Computed values

| crystal | space group | method | remark | net spin moment [μB/atom] |
|---|---|---|---|---|
| CuCdAlTe₃ | #8 | DFT (r2SCAN) | - | 0.00 |
| CsY₂F₇ | #65 | DFT (r2SCAN) | - | 0.00 |
| BaZnAsF | #129 | DFT (r2SCAN) | - | 0.00 |
| PbBi | #187 | DFT (r2SCAN) | - | 0.00 |
| bcc V | - | DFT (r2SCAN) | - | 0.00 |
| MgCuGa | Amm2 | DFT (r2SCAN) | - | 0.00 |
| B1 NbC | - | DFT (r2SCAN) | - | 0.00 |
| ScAlCO | #166 | DFT (r2SCAN) | - | 0.00 |
| InGa₂N₃ | #8 | r2SCAN+rVV10 | - | 0.00 |
| Al₂Ti₅N₃ | #166 | DFT (r2SCAN) | - | 0.00 |
| Nb₃Mo₅ | #229 | DFT (r2SCAN) | - | 0.00 |
| Y₄GaN₃ | #194 | DFT (r2SCAN) | - | 0.00 |
| CaSc₂Te₄ | #62 | DFT (r2SCAN) | - | 0.00 |
| AlSiP | #160 | DFT (r2SCAN) | - | 0.00 |
| Pt2Si | I4/mmm | DFT (r2SCAN) | - | 0.00 |
| RaZnO₂ | #152 | DFT (r2SCAN) | - | 0.00 |
| Cu₅Au | #65 | DFT (r2SCAN) | - | 0.00 |
| V₆AlGe | #200 | r2SCAN+rVV10 | the magnetic order is undecided | 0.29 |
| monoclinic ScOF | - | DFT (r2SCAN) | - | 0.00 |
| Rh7Ir2 | P-31m | DFT (r2SCAN) | - | 0.00 |
| YMoN₃ | #15 | DFT (r2SCAN) | - | 0.00 |
| Rb₂HfTe₃O₁₂ | #166 | DFT (r2SCAN) | - | 0.00 |
| SrS₃ | #7 | DFT (r2SCAN) | - | 0.00 |
| double perovskite Ca₃TeO₆ | - | DFT (r2SCAN) | - | 0.00 |
| ordered Cd₀.₂₅Zn₀.₇₅Se | #215 | DFT (r2SCAN) | - | 0.00 |
| ordered Mg₀.₅Zn₀.₅Se | #122 | DFT (r2SCAN) | - | 0.00 |
| Hf4C3N | R-3m | DFT (r2SCAN) | - | 0.00 |
| PrNi₂Ge₂ | #139 | DFT (r2SCAN) | 4f moments left out | 0.00 |
| BaZrN2 | P4/nmm | r2SCAN+rVV10 | - | 0.00 |
| FeCo₄Ni₇ | #2 | DFT (r2SCAN) | - | 1.28 |
| ordered Ba₃Sb₀.₅P₁.₅ | #11 | r2SCAN+rVV10 | - | 0.00 |
| Hf₂Ti₂N₃ | #12 | DFT (r2SCAN) | - | 0.00 |